| Crystal | Symmetry | System | Functional | Remark | Result |
|---|---|---|---|---|---|
| rhombohedral TiHfN2 | No. 166 | isolated Nb solute atom | r²SCAN | - | niobium heat of solution -0.72 eV; ΔH_sol(Nb) at saturation 0.19 eV; V(cell with one Nb solute) − V(pristine cell) -1.8 Å^3 |
| (1 1 0)-oriented cubic BeFe2V surface | No. 225 | - | r²SCAN | - | work function φ 4.8 eV |
| Mn3Ni | P63/mmc | (0001) surface | r²SCAN | - | work function φ 4.6 eV |
| (01-12)-oriented rhombohedral SrK4I6 surface | No. 167 | - | r2SCAN+rVV10 | perhaps lowered by a distortion | surface formation energy 0.2 J/m^2 |
| WCrB | Pnma | - | r²SCAN | - | mean atomic volume 11 Å³ per atom |
| Ba2WO3F4 | Cc | (010) surface | r2SCAN+rVV10 | - | surface formation energy 0.6 J/m^2 |
| (0001)-oriented rhombohedral Pd7Sr3B2 surface | No. 166 | - | r²SCAN | on (0001), S next to Pd and Sr, H to Pd | r²SCAN co-adsorption energy of adjacent H2S fragments -2.36 eV |
| orthorhombic ZrHf2Ge2 | No. 65 | - | r²SCAN | - | D_calc 10.37 g/cm3; energy above the lowest-energy combination of other phases 4 meV per atom; cohesion energy 6.04 eV/atom; D(E_F) 0.66 per eV per atom |
| (0 0 1)-oriented tetragonal NbTi4N4 surface | No. 87 | - | r²SCAN | - | hydrogen adsorption energy calculated with the r²SCAN functional -0.56 eV; OH adsorption energy (r2SCAN) -1.451 eV; E_ads(H) − E_ads(OH) (r²SCAN) 0.89 eV |
| Ba4Ti3O10 | Fmm2 | interstitial Na | the study of a defect (r2SCAN, against HSE06's band edges, with one trapped carrier's self-interaction removed) | - | defect formation energy E_f (E_F at midgap, most favorable chemical potentials) 1.00 eV; interstitial E_f at E_F = E_g/2 (elemental chemical potential) 1.00 eV |
| triclinic Fe2(C2H10N2)(SO4)2F2·2H2O | No. 2 | - | r2SCAN+rVV10 | - | D_calc 2.47 g/cm3; energy above the lowest-energy combination of other phases 80 meV per atom; cohesion energy 4.13 eV/atom |
| ZrSe3 | P21/m | - | r2SCAN+D4 | - | magnetization M 0.0 μB/atom |